Simulation summary

Within DFT (r2SCAN), Ti2Mo2C3N [R-3m] is found to have a formation energy from the elements of -0.77 eV/atom.
K2CaZrSe4 [P2/m] was studied in optPBE-vdW, where its formation energy from the elements equals -1.60 eV/atom.
PdSn4 [Ccce] (+1% uniaxial strain along [100]) was studied in vdW-DF-C09, where its elastic strain energy equals 0.713 meV/atom and its uniaxial stress σ (positive in tension) equals 0.906 GPa.
Ga2Se3S2 [Cm] was studied in r2SCAN+rVV10 (remark: doubtful: it includes the strain energy of another functional's geometry), where its formation energy from the elements equals -0.44 eV/atom.
Within DFT (LDA), MgNSe3 [R-3] is found to have a density of states within about 0.2 eV of the Fermi energy of 0.166 states/eV per atom.
Within TM, Sr8InN4 [R-3m] (remark: doubtful: the average over energy may be far from the value at the Fermi level itself, and can even change the other way) is found to have a density of states within about 0.4 eV of the Fermi energy of 0.449 states/eV per atom.
Within r2SCAN+D3(BJ)+SOC, WRu8 [I4/mmm] (+3% shear strain between [001] and [110]) is found to have a density of states within about 0.2 eV of the Fermi energy of 1.046 states/eV per atom.
SiSn [F-43m] was studied in DFT (LDA), where its structural energy difference relative to the P3m1 form equals 1.94 meV/atom.
CsMg2Cd2As3 [Pmmm] was studied in hybrid DFT (HSE06), where its average volume per atom equals 27.7 A^3/atom.
Within MACE-MPA-0 (machine-learned potential), GaAl4Sb2As3 [I-4m2] (remark: without LO-TO splitting) is found to have a highest optical phonon frequency at Γ of 334 cm⁻¹.
Ti5Nb [Amm2] was studied in SevenNet-0 (machine-learned potential) (remark: doubtful), where its formation energy from the elements equals -0.01 eV/atom.
Nb4CdGaC2 [P-6m2] was studied in PET-MAD-S 1.6 (machine-learned potential), where its formation energy from the elements equals -0.52 eV/atom.
L12 Pd3Sn [Pm-3m] (-3% biaxial strain in the (001) plane, other dimensions held) was studied in DFT (LDA), where its elastic strain energy equals 40.75 meV/atom and its average in-plane normal stress (+ tensile, − compressive) equals -15.43 GPa.
Within DFT (PBEsol), NiAl3 [Pmmm] (+0.8% biaxial strain in the (001) plane) is found to have a frequency of the lowest Γ-point optical mode (negative values denote imaginary frequencies) of 138.0 cm⁻¹.
Within RPA@r2SCAN, Sc3GaO [Pmmm] is found to have a formation energy from the elements of -1.49 eV/atom.
Within r2SCAN-L, Ni2AuIn2 [P3m1] is found to have a formation energy from the elements of -0.15 eV/atom.
Within PBEsol+DMFT, CrRh6Pt [P4/mmm] is found to have a largest persistent d-electron local moment in the paramagnet of 0.960 μ_B, a max. d-shell μ_inst of 2.329 μ_B and a m*/m_band of 1.359.
CaAl2S4 [I422] was studied in DFT (r2SCAN) (remark: doubtful), where its electron effective mass equals 0.55 m₀.
MnRuZnGa [F-43m] (spins parallel) was studied in DFT (r2SCAN), where its magnetic moment equals 0.86 μ_B/atom.
Within HSE06@PBE, CdMgSe2 [P3m1] (+2.4% shear strain between [11-20] and [1-100]) is found to have a computed band gap of 2.04 eV.
LiMgLa2Rh2Si4 [C222] was studied in HSEsol, where its computed band gap equals 0.00 eV.
Li2CdSiS3Te [Cm] was studied in DFT (r2SCAN), where its formation energy from the elements equals -1.00 eV/atom.
CaLaFe4Ge4 [P4/mmm] was studied in DFT (PBEsol), where its transverse wave speed cT in a polycrystalline solid equals 2.741 km/s and its ΘD (elastic) equals 359.0 K.
Within WC, Au3Cu [Pmmn] is found to have a density of states within about 0.2 eV of the Fermi energy of 0.297 states/eV per atom and a structural energy difference relative to the Pm-3m form of 12.27 meV/atom.
Ca3FeNb2O9 [P-3m1] was studied in MS-B86bl, where its magnetic moment equals 0.27 μ_B/atom.
Within DFT (PBEsol), Al5PAs3Sb [Imm2] is found to have a VRH shear modulus G of 37.74 GPa, a polycrystalline Young's modulus (Hill) of 96.04 GPa, an isotropic Poisson ratio (VRH) of 0.272, an empirically estimated Vickers hardness of 5.699 GPa and a polycrystalline longitudinal sound velocity of 5.771 km/s.
MgMnRu2 [R-3m] was studied in BEEF-vdW, where its density of states within about 0.4 eV of the Fermi energy equals 1.074 states/eV per atom and its largest local magnetic moment (spin contribution) equals 2.447 μ_B.
InAlP2 [P3m1] was studied in DFT (PBEsol), where its directionally averaged hole effective mass (harmonic mean) equals 0.297 m₀.
WFeIr6 [P4/mmm] was studied in HISS, where its computed band gap equals 0.00 eV.
Ag7Pb3 [C2/m] (at 7.5 GPa) was studied in DFT (r2SCAN), where its density of states within about 0.2 eV of the Fermi energy equals 0.283 states/eV per atom.
RbCuMnTe2 [I-4m2] (-1.2% uniaxial strain along [001]) was studied in DFT (LDA), where its magnetic moment equals 1.00 μ_B/atom.
Within hybrid DFT (HSE06), Ag5Al3 [P3m1] is found to have a computed band gap of 0.00 eV.